Simulation summary

Formula  Case  Method  Remark  log10(rate/s⁻¹) per free site, from the gas at 1 Torr and 25 °C  log10(rate/s⁻¹) per free site, from the gas at 1 Torr and 250 °C  log10(rate/s⁻¹) per free site, from the gas at 1 Torr and 600 °C  log10(k/s⁻¹) from the adsorbed state at 25 °C  log10(k/s⁻¹) from the adsorbed state at 250 °C  log10(k/s⁻¹) from the adsorbed state at 600 °C
Si(111) with one F on each top Si atom  etch step (*Si)3Si• + BCl3(g) → (*Si)3SiCl + BCl2(g) (the dangling bond taking Cl from BCl3), 1.15 nm² supercell  transition-state theory on rev-vdW-DF2//r2SCAN+rVV10  r2SCAN+rVV10 missed its lab check on barriers; semilocal DFT tends to lower or remove radicals' barriers; the products lie above the transition state  -10.3  -4.8  -1.7  -3.5  3.5  7.2